{"formula": "amorphous InGaZnO4 with 6.9 OH per nm²", "case": "Ta atom (in Cl3HOTa; bonded to O and 3 Cl, and to 2 O of the surface) of the adsorbed product of the step O-TaCl4* + H2O → O-TaCl3(OH)* + HCl (earlier: TaCl5 binds at O-H and loses Cl as HCl), coverage 0.86 per nm²", "xc": "r2SCAN+rVV10", "remark": "one small patch, and a learned potential made the glass; the surface is metastable, as it has a lower form; the product may have lower forms", "bond length d(Ta-O) [Å]": 1.89, "d_min(Ta–Cl) [Å]": 2.33, "largest bond length d(Ta–Cl) [Å]": 2.47, "shortest Ta(adsorbate)–O(surface) bond length [Å]": 1.82, "longest Ta–O bond length to the surface [Å]": 2.18, "perpendicular height above the outermost heavy atom of the adsorbate-free substrate [Å]": 0.8}